Computed values

## Sc2In2S (R-3m)
r2SCAN results
shear modulus: 27 GPa
modulus of elasticity: 73 GPa

## CaGd2MgAlSi3O11N (F222)
HSE06 results
calculated electronic band gap: 3.24 eV